Computed values

Q: What does r²SCAN+U give for Li16Mn7VTe8O48 in R3?
A: The maximum local magnetic moment is 2.64 Bohr magnetons, the net magnetization is 0.34 T and the magnetic energy difference ΔE = E_other − EFM (lowest-energy other order) is 2 meV per magnetic atom.